DFT results

Crystal; Symmetry; Method; Arithmetic mean of the Voigt and Reuss shear moduli [GPa]; Hill Young's modulus E_H [GPa]; Single-crystal elastic constant C11 [GPa]; Single-crystal elastic constant C12 [GPa]; Single-crystal elastic constant C13 [GPa]
YGaO3; No. 155; r2SCAN meta-GGA; 68.10; 181.4; 303.8; 154.0; 125.1